Calculated properties

| crystal | space group | method | result |
|---|---|---|---|
| RbZn(HSeO$_3$)$_2$Cl | No. 13 | r2SCAN | rms displacement along one axis at 0 K (Rb) 0.054 Å; rms displacement along one axis at 0 K (Zn) 0.048 Å; rms displacement along one axis at 0 K (H) 0.132 Å; rms displacement along one axis at 0 K (Se) 0.045 Å; rms displacement along one axis at 0 K (Cl) 0.068 Å; rms displacement along one axis at 0 K (O) 0.068 Å |
| BaLa$_2$S$_4$ | No. 122 | r2SCAN+rVV10 | rms displacement along one axis at 0 K (Ba) 0.036 Å; rms displacement along one axis at 0 K (La) 0.037 Å; rms displacement along one axis at 0 K (S) 0.053 Å |
| Zr6Co16Ge7 | Fm-3m | r2SCAN | rms displacement along one axis at 0 K (Zr) 0.035 Å; rms displacement along one axis at 0 K (Co) 0.038 Å; rms displacement along one axis at 0 K (Ge) 0.036 Å |
| ordered BeSn$_{0.5}$Ge$_{0.5}$P$_2$ | No. 82 | r2SCAN | rms displacement along one axis at 0 K (Be) 0.067 Å; rms displacement along one axis at 0 K (Sn) 0.036 Å; rms displacement along one axis at 0 K (Ge) 0.039 Å; rms displacement along one axis at 0 K (P) 0.047 Å |